First-principles data

Calculations on KGe$_{2}$N$_{3}$ [Cmc2$_{1}$] with r2SCAN+rVV10 yield a modulus of elasticity in shear of 88 GPa and a modulus of elasticity of 224 GPa.

With PBEsol, we obtain for a (100) slab of Sr$_{2}$Ga [Pnma] a workfunction of 2.41 eV.

Calculations on Co$_{7}$ZnN$_{2}$ [Fm$\bar{3}$m] with r²SCAN yield an E$_{f}$ of 0.01 eV per atom.

Calculations on the (010) surface of ZnInON [Pca21] with r²SCAN yield an IP of 5.73 eV.

With r²SCAN, we obtain for La$_{2}$CoSb$_{4}$ [P$\bar{4}$m2] a K$_{0}$ of 63 GPa.

Calculations on a (331) slab of pyrochlore Y$_{2}$Hf$_{2}$O$_{7}$ with r2SCAN+rVV10 yield a γ$_{surf}$ of 1.50 J/m².

Calculations on V$_{5}$C$_{2}$ [C2/c] with Meep, on r2SCAN yield an extinction ratio of the wire-grid polariser at a wavelength of 193 nm of 22.6 dB and a transmittance of the wire-grid polariser at a wavelength of 193 nm of 34 %.

Calculations on a (100) slab of LaCoNi$_{4}$ [Cmmm] with r²SCAN yield a workfunction of 3.68 eV.